ωB97M-V/SMD//B3LYP-D4 run on aqueous SiF3-OSi(OH)3 + H3PO4 reaction (Si–O cleavage, SiO2 cluster model), 2 additional explicit water molecules, 1 M etchant, associative pathway, not the lowest path found (remark: this method missed its lab check) finished: ΔG‡ at 25 °C (maximum rise in G from the reactants or any prior minimum) = 56.0 kJ mol⁻¹